{"formula": "Cs4KNaSb2", "sg": "P-6m2", "xc": "r2SCAN+rVV10", "mean Bader charge on cesium atoms [e]": 0.63, "mean Bader charge on potassium atoms [e]": 0.70, "mean Bader charge on sodium atoms [e]": 0.75, "mean Bader charge on antimony atoms [e]": -1.98}
{"formula": "Yb-Au-In compound YbAuIn2", "sg": "Cmcm", "xc": "r²SCAN", "mean Bader charge on ytterbium atoms [e]": 1.38, "mean Bader charge on gold atoms [e]": -1.38, "mean Bader charge on indium atoms [e]": 0.00}
{"formula": "double perovskite LiO6ReSr2", "sg": "Fm-3m", "xc": "r²SCAN", "mean Bader charge on lithium atoms [e]": 0.91, "mean Bader charge on strontium atoms [e]": 1.66, "mean Bader charge on rhenium atoms [e]": 3.09, "mean Bader charge on oxygen atoms [e]": -1.22}
{"formula": "AlTe (aluminum telluride)", "sg": "P63/mmc", "xc": "r2SCAN+rVV10", "mean Bader charge on tellurium atoms [e]": -1.34}